| crystal | space group | method | result |
|---|---|---|---|
| Mo2MnB2 | P4/mbm | r²SCAN | ΔE_f -0.50 eV/atom |
| MgGeP2 | P-4m2 | r²SCAN with independent particles and r²SCAN's gap, at long wavelengths | static birefringence Δn (IPA) 0.039; n(0) (IPA) 3.06 |